DFT results

DFT-LDA gives the (11-20) surface of FePdSi4 (space group R-3m) (7.5 Å film) a work function Φ of 5.0 eV.
In the lab, BaTiO3 (Pm-3m) shows a refractive index of 2.4 (cubic, single crystal, approximate, above Curie point, interferometry). In the lab, BaTiO3 (P4mm) shows an electronic permittivity of 5.4 and a size of the birefringence of 0.07 (single crystal). r2SCAN meta-GGA gives cubic barium titanate a ⟨ε∞⟩ of 6.049, a directionally averaged long-wavelength refractive index of 2.459 and a double refraction (ne − no) of 0.000.
DFT (PBE) gives cesium aluminate (CsAlO2) (space group Fd-3m) an εs of 13.
DFT (PBE) predicts that the (1 1 0) surface of MoCrB2 (space group I41md) (5.4 Å thick film) (remark: doubtful) has a surface formation energy of 2.8 J m-2.
WC predicts that K4HgAsP (space group R3m) (remark: doubtful: it includes the strain energy of another functional's geometry) has a heat of formation of -0.4 eV/atom.
DFT (PBE) gives In2Ga4P3Sb3 (space group Pmm2) an electronic DOS in a window of about ±0.4 eV centered on the Fermi energy of 0.045 states/eV per atom.
DFT (PBE) gives KNa2Nb3S9 (space group P3m1) (remark: doubtful: the cell and its end members may not have kept one structure) an energy of mixing ΔE_mix (reference states: KNbS3 and NaNbS3, both in space group R3m) of 0.712 meV per atom.
AM05 gives TaMo2 (space group Fmmm) (remark: doubtful: it includes the strain energy of another functional's geometry) a heat of formation of -0.1 eV/atom.